Calculated properties

hydroxylated α-Al2O3(0001), with 15.3 bridging OH per nm², C atom (bonded to 2 H, O and C; one of 5 alike) of intact adsorbed Ta(OEt)5, coverage 0.73 per nm²
functional: r2SCAN+rVV10
C-H bond distance: 1.10 Å
C-O bond distance: 1.42 Å
C-C bond distance: 1.52 Å
height above the topmost non-hydrogen atom of the adsorbate-free surface: 3.0 Å

zinc-blende GaAs [F-43m], N on As's site next to a vacancy of As, charge +3, atom: Ga with 1 N at 1.97 Å and 2 As at 2.45 Å, 2.0 Å from the defect
functional: HSE06 ΔSCF on r2SCAN geometries
remark: such values missed their lab check, which had only other elements; one k-point can split like atoms by about 0.3 eV
EB(Ga 2p) − EB(Ga 2p, perfect crystal): 1.59 eV

hydroxyl-terminated wurtzite ZnO(0001) with bridging OH at a surface density of 5.6 nm⁻², surface O atom (bonded to H and Zn, and to Sn of the adsorbate; donating an H bond to O; 0.5 Å above the adsorbate-free surface's top heavy atom) beside the adsorbed product of the step O-Sn(NMe2)3* + H2O → O-Sn(NMe2)2(OH)* + HNMe2 (earlier: Sn(NMe2)4 binds at O-H and loses NMe2 as HNMe2), coverage 0.92 per nm²
functional: PBEsol ΔSCF on r2SCAN+rVV10 geometries
remark: its lab check passed, but had no case like this; the slab has an unscreened polarization field; the slab's own field lowers the top's lines by roughly 0.2 eV against the substrate's; the product may have lower forms
O 1s binding energy (referenced to the vacuum level of the adsorbate-free surface, calibrated to one measured line): 534.60 eV
O 1s BE shift from the substrate signal: 1.08 eV

step ZnI(ad) + H(ad) → HI(ad) + Zn(ad) on the Cu (111) facet
functional: harmonic transition-state theory on optB88-vdW//rev-vdW-DF2
remark: the same calculation in rev-vdW-DF2 missed its lab check on barriers; an adsorbate has partly split; only an estimate, as no saddle converged
log₁₀(k1/s⁻¹), forward step, per site with θ = 1 for each adsorbed reactant, T = 200 °C: -1.7
log₁₀(k1/s⁻¹), forward step, per site with θ = 1 for each adsorbed reactant, T = 300 °C: 1.1
log₁₀(k1/s⁻¹), forward step, per site with θ = 1 for each adsorbed reactant, T = 400 °C: 3.1

gas-phase reaction Mo(N(CH3)2)4 + Si(NH2)4 → Mo(N(CH3)2)3(NH2) + Si(NH2)3(N(CH3)2), second reactant: a molecular model of an amino group; surface modeled: silicon nitride
functional: r2SCAN-D4//ωB97X-D3(BJ)
remark: not checked against measurements
enthalpy change from reactants to products at 298 K: 26.2 kJ/mol

clean Al(111) surface, band of the Al-Mo stretch of Mo bonded to three Al, two Cl and two O (mixed with the motion of the slab's own bonds; one mode per cell) at the reacting site after the step MoO2Cl2 → MoO2Cl* + Cl*, 1.1 nm² cell
functional: DFT-PBEsol
remark: the product may have lower forms
average bond length for the stretching mode: 2.536 Å

amorphous Ga2O3, O atom (bonded to 3 Ga; 3.80 Å from the defect) at an O vacancy (charge +2; the missing O was bonded to 4 Ga; nearest metals Ga at 2.0 Å, Ga at 2.1 Å, Ga at 2.5 Å, Ga at 2.7 Å and Ga at 3.1 Å)
functional: HSE06 on r2SCAN geometries
remark: such values missed their lab check; a learned potential made the glass
¹⁷O quadrupole coupling C_Q (eQV_zz/h): 6.86 MHz

bare monoclinic HfO2(-111), reaction H2O → OH* + H* (dissociative adsorption), 1.31 nm² cell
functional: r2SCAN+rVV10
highest occupied orbital energy E_HOMO of the unreacted slab (vacuum level at zero): -6.86 eV
E_LUMO of the slab vs. vacuum (before the step): -2.34 eV
change in outward dipole moment per cell from the initial surface to the transition state: 0.15 e Å